Simulation summary

Formula; Symmetry; System; Method; Remark; Density of states within about 0.2 eV of the Fermi level [states/eV per atom]; Spin polarisation near the Fermi level [%]
(11-20)-oriented trigonal Mn-V-Bi compound MnVBi₂ surface; P-3m1; 4.2 Å thick film; GGA-PBE; doubtful; 0.428; 59.72